DFT results

ScMg2Au3 [P-3m1] | r2SCAN | DOS(EF) (with SOC): 0.40 per eV per atom
tetragonal BaPt3Si [P4mm, #99] | r2SCAN | DOS(EF) (with SOC): 0.16 per eV per atom
hexagonal Mg3Ag3Sn [P63/m, #176] | r2SCAN | DOS(EF) (with SOC): 0.29 per eV per atom
orthorhombic Hf2GaGe3 [Amm2, #38] | r2SCAN | DOS(EF) (with SOC): 0.22 per eV per atom